Computed values

According to r2SCAN on HSE06 geometries, substitutional tantalum on the hafnium site in monoclinic hafnium(IV) oxide (charge 0, spin 1/2, about C1 symmetry, nucleus: O with 2 Hf at 2.04 to 2.14 Å and 1 Ta at 2.05 Å, 2.05 Å from the atom with the most spin) (remark: the sign means little, as η is near 1) has a ¹⁷O quadrupole coupling constant of -1.33 MHz.

At the r2SCAN on HSE06 geometries level, hydrogen in an interstitial position next to an oxygen vacancy in α-quartz silicon(IV) oxide in P3₂21 (charge 0, spin 1/2, about C1 symmetry, nucleus: O with 2 Si at 1.61 to 1.62 Å, 3.36 Å from the atom with the most spin) (remark: this charge is never the stable one) shows a ¹⁷O quadrupole coupling constant of -5.16 MHz and a N↑ − N↓ in the atom's Voronoi cell of 0.028 electrons.